* Ba4KCsAs2Br4 [Imm2, no. 44]: PBE V/N 40.8 Å³ per atom